Crystal  Symmetry  Method  Result
Cu₂MgSSiTe₃  Cm  mBEEF  calculated band gap 1.3 eV
IrMo₇  Pm3̄  LAK  volume 16 Å³/atom